Formula, Space group, Method, Remark, Formation enthalpy [eV per atom]
Cs4PdNiAs4, C2/m, PBE, doubtful: it includes the strain energy of another functional's geometry, -0.5
MgPbO2I2, Pmm2, SevenNet-0 (machine-learned potential), doubtful: it includes the strain energy of another functional's geometry, -1.2